Within rVV10, a substitutional Mg impurity at the Hf site in monoclinic hafnium triselenide [P2_1/m, no. 11] (site fraction 1/8) is found to have a substitutional energy of 2.7 eV.
Within GGA-PBEsol, Mn substituting for Fe in AgFeS2O8 [C2/m] (1 in 4) (remark: not the ground state) is found to have a substitutional energy of -0.9 eV.
Within rMS-RPBEl, a substitutional Ca impurity at the Nb site in CuAu-type NbIr (site fraction 1/16) (remark: doubtful: it includes the strain energy of another functional's geometry) is found to have a substitutional energy of 2.6 eV.
N substituting for S in AuGaS2 [R-3m] (1 in 14) was studied in WC (remark: doubtful: it includes the strain energy of another functional's geometry), where its substitutional energy equals 2.0 eV.
Within HSE, a substitutional Au impurity at the Ni site (site 4 of 4) in orthorhombic RhCoNi4Al6 [Pmm2, no. 25] (site fraction 1/8) (remark: doubtful) is found to have a substitutional energy of 1.2 eV.
A substitutional S impurity at the O site in tetragonal lithium oxide [P4_2/mnm, no. 136] (site fraction 1/8) was studied in GGA-PBEsol, where its substitutional energy equals 2.6 eV.
A substitutional Al impurity at the Zn site (site 2 of 3) in monoclinic Cd3Zn3S2Se4 [Cm, no. 8] (site fraction 1/9) was studied in GGA-PBEsol, where its substitutional energy equals 0.6 eV.
A substitutional Sb impurity at the P site in monoclinic CsVP2S7 [C2, no. 5] (site fraction 1/6) was studied in GGA-PBEsol, where its substitutional energy equals 0.7 eV.
Within r²SCAN, a substitutional Sb impurity at the Te site (site 1 of 2) in monoclinic Cu2ZnSiSTe3 [Cm, no. 8] (site fraction 1/12) is found to have a substitutional energy of 0.9 eV.
Within GGA-PBEsol, Ti substituting for Nb in Cs5Nb2S4Cl9 [Immm] (1 in 4) is found to have a substitutional energy of -0.3 eV.
Within PET-OMat-S (machine-learned potential), a substitutional Br impurity at the Se site (site 1 of 4) in trigonal GeBi4Se7 [P-3m1, no. 164] (site fraction 1/21) (remark: doubtful: it includes the strain energy of another functional's geometry) is found to have a substitutional energy of -0.2 eV.
Within BEEF-vdW, a substitutional S impurity at the Br site in tetragonal lithium bromide [P4_2/mnm, no. 136] (site fraction 1/16) (remark: doubtful: it includes the strain energy of another functional's geometry) is found to have a substitutional energy of 2.7 eV.
Sb substituting for Sn in AuSnBi [P3m1] (1 in 9) was studied in GGA-PBEsol, where its substitutional energy equals 0.0 eV.
Within GGA-PBEsol, a substitutional Sn impurity at the Al site (site 1 of 2) in monoclinic monocalcium aluminate [P2_1/m, no. 11] (site fraction 1/8) is found to have a substitutional energy of 6.2 eV.
Within r²SCAN, Cd substituting for Ca in Sr2CaAu2 [P4/mbm] (1 in 6) is found to have a substitutional energy of 0.0 eV.
A substitutional Zn impurity at the In site in monoclinic InGa2AlP4 [Pm, no. 6] (site fraction 1/4) was studied in HSE, where its substitutional energy equals 0.9 eV.
Within HSE06+D3(BJ), a substitutional Ge impurity at the P site in triclinic AuPSe4 [P-1, no. 2] (site fraction 1/6) is found to have a substitutional energy of 0.6 eV.
Within r2SCAN+D4, a substitutional Tl impurity at the Al site in tetragonal La5Ag4Al [P4/mmm, no. 123] (site fraction 1/4) is found to have a substitutional energy of -0.2 eV.
Within r²SCAN, a substitutional O impurity at the N site (next to 2 In, 3 Sc and 1 Y) in monoclinic Y3Sc2InN6 [Cm, no. 8] (site fraction 1/12) is found to have a substitutional energy of -2.7 eV.
A substitutional Nb impurity at the Al site in 2H-silver aluminate (site fraction 1/8) was studied in HSE, where its substitutional energy equals 3.2 eV.
A substitutional W impurity at the Zr site in tetragonal Zr2RhPt3Si4 [P-4m2, no. 115] (site fraction 1/8) was studied in mBEEF (remark: doubtful: it includes the strain energy of another functional's geometry), where its substitutional energy equals 4.4 eV.
A substitutional Ag impurity at the Pt site in rhombohedral Fe3Pt [R-3m, no. 166] (site fraction 1/8) was studied in GGA-PBEsol, where its substitutional energy equals 1.5 eV.
A substitutional As impurity at the N site (next to 2 Sc and 3 Y) in orthorhombic YSc2N3 [Cmcm, no. 63] (site fraction 1/18) was studied in HSE, where its substitutional energy equals 3.3 eV.
A substitutional Sr impurity at the La site in orthorhombic LaCuHf2N4 [Cmcm, no. 63] (site fraction 1/6) was studied in r²SCAN, where its substitutional energy equals 1.8 eV.
Within r²SCAN, a substitutional Ti impurity at the Mo site (site 1 of 4) in tetragonal NbMo7 [P4/mmm, no. 123] (site fraction 1/28) is found to have a substitutional energy of -0.7 eV.
A substitutional Ge impurity at the Co site in full-Heusler MnCo2Si (site fraction 1/16) was studied in MACE-MPA-0 (machine-learned potential), where its substitutional energy equals 2.1 eV.
Within rVV10, a substitutional Sb impurity at the Se site (site 3 of 5) in monoclinic Hf2Pt2Se5Te3 [Pm, no. 6] (site fraction 1/10) is found to have a substitutional energy of 1.5 eV.
Within GGA-PBEsol, a substitutional W impurity at the Ti site in tetragonal MgTiPt6 [P4/mmm, no. 123] (site fraction 1/4) is found to have a substitutional energy of 2.2 eV.
Within HSE, a substitutional P impurity at the O site in tetragonal rutile vanadium dioxide (site fraction 1/16) (remark: doubtful: it includes the strain energy of another functional's geometry) is found to have a substitutional energy of 4.4 eV.
Within PET-OMat-S (machine-learned potential), a substitutional Mn impurity at the Ta site in rhombohedral Ta2V3Ni [R-3m, no. 166] (site fraction 1/8) is found to have a substitutional energy of 0.9 eV.
Mg substituting for Ti in Ti2Pd2InGa [P-6m2] (1 in 12) was studied in r²SCAN (remark: doubtful), where its substitutional energy equals 0.3 eV.
Within HSE, a substitutional vanadium impurity at the Si site (10-fold site) in orthorhombic pentaniobium trisilicide [Fmmm, no. 69] (site fraction 1/12) is found to have a substitutional energy of 3.2 eV.